Calculated properties

[PBEsol] Ga₂IrSc in No. 63, under 6 GPa pressure: lowest optical phonon at the zone centre (negative if imaginary) = 58.96 cm⁻¹